HSE06-D3(BJ)//r²SCAN+rVV10 run on CuI(110), reaction Cu* + I* + CH4(g) → Cu(CH3)* + HI(g) at a top Cu atom (originally bonded to 3 I), periodic surface cell, 1.52 nm² in area (remark: not checked against measurements; includes a rearrangement of the surface) finished: reaction energy for uptake of the ligand = 3.88 eV
ωB97M-V//r²SCAN+rVV10 run on CdF2(111), reaction Cd* + pyridine(g) → Cd(py)* (py = pyridine) at a top Cd atom (originally bonded to 7 F), 1.50 nm² cell (remark: not checked against measurements) finished: reaction energy for uptake of the ligand = -1.01 eV
ωB97M-V//r²SCAN+rVV10 run on clean Y2O3(111) surface of the bixbyite phase, reaction YCl3* + N2H4(g) → YCl3(N2H4)* at a top Y atom (originally bonded to 5 O), periodic surface cell, 1.94 nm² in area (remark: not checked against measurements; a state may be metastable) finished: reaction energy for uptake of the ligand = -0.66 eV
ωB97M-V//r²SCAN+rVV10 run on fluorinated monoclinic HfO2(-111), with 18.3 F per nm², reaction Hf* + CH3CN(g) → Hf(CH3CN)* at a top Hf atom (originally bonded to 6 F; already out on the surface, 6.3 Å from its lattice site), in a rebuilt form of the surface, 1.31 nm² cell (remark: not checked against measurements; the surface has many rebuilt forms, and lower ones may exist; the surface is metastable, as it has a lower form) finished: reaction energy for uptake of the ligand = -1.32 eV